{"compound": "GaZr4N3", "space_group": "P63/mmc", "method": "r²SCAN", "electrons per atom (filled shells, N 2p)": 4.1, "band centre from the Fermi level (filled shells, N 2p) [eV]": -5.42}